We ran PET-OMAD-S (machine-learned potential) on Y3SnSb4 [Pm-3m] and found that its θD^el is 216.4 K.

We ran HSE12s on ZrPdAgSn [F-43m] and found that its N(E) within ~0.2 eV of EF is 0.313 states/eV per atom, its average vF is 7.499 10⁵ m/s, its Voigt–Reuss–Hill shear modulus is 24.61 GPa, its Hill-averaged Young's modulus is 69.56 GPa, its elastic stiffness constant C11 is 137.8 GPa and its elastic stiffness constant C12 is 131.1 GPa.

We ran AM05 on tetragonal Al1 Cu1 Zr2 [I4/mmm, no. 139] and found that its atomic volume is 17.7 Å3/atom.

We ran PBEsol+D4 on infinite-layer SrCuO₂ [P4/mmm, no. 123] and found that its atomic volume is 12.7 Å3/atom.